## CeRu2Si2 (I4/mmm), -1.5% biaxial strain in the (001) plane, other dimensions held
GGA-PBEsol results
mean distance to the nearest neighbour: 2.511 Å
shortest distance from Ru to its first shell of neighbours: 2.352 Å
longest distance from Ru to its first shell of neighbours: 2.352 Å

## HgZnSe2 (R3m), on the lattice of HgZnS2
GGA-PBE results
mean distance to the nearest neighbour: 2.442 Å
mean distance from the Se site to its 4 nearest neighbours: 2.485 Å

## Hg₂SeTe (No. 12), keeping the Pb₂SeTe lattice
rev-vdW-DF2 results
mean distance to the nearest neighbour: 2.760 Å
mean distance from the Hg site to its 5 nearest neighbours: 3.203 Å

## V₃Nb₂TaN₆ (No. 6), -3% strain along the [010] axis, no transverse cell relaxation
GGA-PBEsol results
mean distance to the nearest neighbour: 2.081 Å
shortest distance from Nb to its first shell of neighbours: 2.094 Å
longest distance from Nb to its first shell of neighbours: 2.224 Å

## Li₅NaP₂ (No. 156), (0001) biaxial strain, ε∥ = +2%, ε⊥ = 0
GGA-PBEsol results
mean distance to the nearest neighbour: 2.539 Å
shortest distance from Na to its first shell of neighbours: 2.695 Å
longest distance from Na to its first shell of neighbours: 2.980 Å

## Pb₄Se₃Te (No. 12), (100) biaxial strain, ε∥ = +1.5%, ε⊥ = 0
GGA-PBEsol results
mean distance to the nearest neighbour: 3.103 Å
shortest distance from Se to its first shell of neighbours: 3.084 Å
longest distance from Se to its first shell of neighbours: 3.118 Å

## CdSnP2 (R3m), +1.5% uniaxial strain along [0001], other dimensions held
GGA-PBEsol results
mean distance to the nearest neighbour: 2.511 Å
shortest distance from Cd to its first shell of neighbours: 2.495 Å
longest distance from Cd to its first shell of neighbours: 2.658 Å

## PtTe₂ (platinum ditelluride), 2D sheet
GGA-PBE results
mean distance to the nearest neighbour: 2.716 Å
height between the outermost atoms: 2.797 Å
lattice constant a: 4.033 Å
mean distance from the Te site to its 3 nearest neighbours: 2.716 Å